DFT results

Compound; Space group; Theory; Formation energy referenced to the I4122 phases of CdAs2 and CdP2 [meV per atom]
CdAsP; I212121, no. 24; LDA; 23.07